{"compound": "wurtzite GaN", "space_group": "P63mc", "system": "P on N's site next to a vacancy of N, charge +1, C1 symmetry", "method": "HSE06 at r2SCAN's lattice", "mean separation of the defect's phosphorus atom from 4 neighbouring gallium atoms [Å]": 2.219}